First-principles data

When NaTiSSe (Pmm2) (+3% biaxial strain in the (001) plane) is calculated with RPBE, the net magnetic moment μ is 0.25 μ_B/atom.